Q: What does HSE06 hybrid DFT give for Cd₂As₃P (space group C2) (remark: doubtful: it includes the strain energy of another functional's geometry)?
A: The E_mix (ref. CdAs₂ and CdP₂, both I4122) is 12.03 meV/atom.